Task: estimate the PBE result for LiAg3 [P63/mmc].
Answer: N(EF) 0.315 states/eV per atom

Q: What does r2SCAN give for Co2ZrTi2 [I4/mmm]?
A: The N(EF) is 1.080 states/eV per atom.

Q: What does r2SCAN give for MnWCoNi [Fmmm] (+1.5% biaxial strain in the (001) plane)?
A: The N(EF) is 1.054 states/eV per atom, the strain energy is 9.597 meV atom⁻¹ and the ⟨σ∥⟩ (tension positive) is 8.708 GPa.

Task: estimate the PBEsol result for a nanosheet of GeGaSbTe4.
Answer: N(EF) 0.428 states/eV per atom

Q: What does r2SCAN give for Ni6BSn2 [P-62m]?
A: The N(EF) is 0.481 states/eV per atom.

Task: estimate the GFN1-xTB (tight binding) result for WNbS2Se2 [P3m1].
Answer: N(EF) 0.930 states/eV per atom, single-crystal elastic constant C11 139.1 GPa, single-crystal elastic constant C12 35.22 GPa, single-crystal elastic constant C13 16.23 GPa, single-crystal elastic constant C33 92.23 GPa and single-crystal elastic constant C44 -4.05 GPa

Q: What does rSCAN give for AlVRe2 [F-43m] (+3% uniaxial strain along [001])?
A: The N(EF) is 0.863 states/eV per atom and the average electron speed at the Fermi level is 3.942 10⁵ m/s.

Task: estimate the PBE+D3(BJ) result for HgGeN2 [P-6m2] (remark: doubtful).
Answer: N(EF) 0.444 states/eV per atom and average electron speed at the Fermi level 3.062 10⁵ m/s

Q: What does r2SCAN give for CoPtPdZn [Pmm2]?
A: The N(EF) is 0.394 states/eV per atom, the average electron speed at the Fermi level is 5.864 10⁵ m/s, the spin polarisation in the vicinity of the Fermi level is -39.64 % and the max. atomic spin moment ms is 2.216 Bohr magnetons.

Q: What does AM05 give for FePdAgIn [F-43m] (at 4 GPa)?
A: The N(EF) is 0.798 states/eV per atom, the average electron speed at the Fermi level is 3.611 10⁵ m/s, the spin polarisation in the vicinity of the Fermi level is -60.80 % and the max. atomic spin moment ms is 3.071 Bohr magnetons.

Task: estimate the PBE result for Si2GeC [P6_3mc] (+4.5% biaxial strain in the (0001) plane, other dimensions held).
Answer: N(EF) 0.170 states/eV per atom, strain energy 39.08 meV atom⁻¹ and ⟨σ∥⟩ (tension positive) 8.574 GPa

Q: What does optB88-vdW give for TiNbSe4 [Cmmm]?
A: The N(EF) is 0.529 states/eV per atom.